Compound, Space group, Case, Method, Remark, Result, experimental value
monoclinic In4GaP5, Cm, -1.5% biaxial strain parallel to (010), PET-OMat-S+D3(BJ) (machine-learned potential), -, "energy relative to the unstrained cell 4.386 meV/atom; mean in-plane stress, positive in tension -1.985 GPa", -
orthorhombic RuNbO4, Cmmm, strained +0.75% in shear between [001] and [010], DFT-PBE, -, mean distance to the nearest neighbour 2.014 Å; shortest distance from O to its first shell of neighbours 2.006 Å; longest distance from O to its first shell of neighbours 2.046 Å, -
trigonal Ba2Bi2Se5, P-3m1, -, rev-vdW-DF2, -, calculated smallest direct gap 0.469 eV, -
tetragonal SrCaGaSbO6, I-4, -, MACE-MPA-0 (machine-learned potential), -, volume 12.4 Å³/atom, -
cubic TlMnF3, Pm-3m, -, DFT (LDA), not the ground state; doubtful: it includes the strain energy of another functional's geometry, formation energy -2.22 eV/atom, -
tetragonal PbTiO3, -, uniaxial strain ε = -0.8% along [001], PET-OMat-S (machine-learned potential), without LO-TO splitting, highest zone-center phonon 751 cm-1, "unstrained PbTiO3 (tetragonal, P4mm): highest zone-centre phonon = 794 cm⁻¹ (single crystal, A1(LO3) mode, Raman)"
Rb2SnBr3I3, Fmm2, -, DFT-PBE, doubtful, hole mass (harmonic mean over directions) 0.847 m_e, -
cubic Sn3N4, I-43d, -, MACE-MPA-0 (machine-learned potential), -, volume 15.5 Å³/atom, -
trigonal ScIn2GaN4, P3m1, -, GLLB-SC, -, hole mass (harmonic mean over directions) 0.620 m_e, -
tetragonal BaSrTi2O6, P4mm, -, revPBE, -, electron effective mass 0.59 m_e, -
hexagonal SrAu5, P6/mmm, uniaxial strain ε = +0.75% along [0001], PET-OMat-S (machine-learned potential), -, lowest optical phonon at the zone centre (negative if imaginary) 38.30 cm⁻¹, -
half-Heusler HfNiSi, -, "uniaxial ε_[001] = +2.25%, ε⊥ = 0", DFT-PBEsol, -, lowest optical phonon at the zone centre (negative if imaginary) 235.0 cm⁻¹, -